Simulation summary

[r²SCAN on HSE06 geometries] bixbyite yttrium oxide, O vacancy (V_O), charge -1, spin 1/2, about C1 symmetry, nucleus: Y with 6 O at 2.24 to 2.38 Å, 3.9 Å from the atom with the most spin (remark: hardly checked against measurements for such a metal; the orbital term is left out, and may be large; the isotropic part lacks core polarization): ⁸⁹Y isotropic hyperfine coupling constant = -8.32 MHz, A_dip(⁸⁹Y) (A∥ = A_iso + 2A_dip) = -1.88 MHz